DFT results

Task: estimate the MS-B86bl result for ScCuRbF6 in No. 149.
Answer: spin polarization around the Fermi energy -100 % and highest spin magnetic moment among all atomic sites 0.779 μB